DFT results

PbAlS2F (P4/mmm, No. 123) was studied in revPBE, where its formation enthalpy equals -1.25 eV/atom.
T-La2CuO4 (I4/mmm, No. 139) (+2% strain along [001], no Poisson relaxation) was studied in r2SCAN, where its ⟨d_NN⟩ equals 2.157 angstrom, its minimum first-shell coordination distance d_min of La equals 2.356 angstrom and its first-shell La bond distance (max.) equals 2.356 angstrom.